[DFT (r2SCAN)] Pd₂Al₃ in P3̄m1, trigonal, freestanding NW (wire axis ∥ [0001], D = 0.82 nm), periodic Al₁₀Pd₇ cell of 17 atoms, current parallel to the wire at 300 K, weighted by atomic-sphere projections: proportion of the total ballistic conductance G_bal on atoms with reduced coordination = 86.0 %